First-principles data

Calculations on Fr2NaInF6 (space group Fm-3m, cubic) with HSE06+BSE yield an E_B of the lowest-lying direct exciton of 1.654 eV, an energy of the first bright exciton of 5.901 eV and a real part of the complex refractive index at 589 nm with excitonic effects of 1.621.
Calculations on HfZrNi2 (space group Amm2, orthorhombic) with vdW-DF-cx yield a D(E) averaged from about 0.2 eV below to about 0.2 eV above E_F of 0.666 states/eV per atom and a ⟨v_F⟩ of 3.264 10⁵ m/s.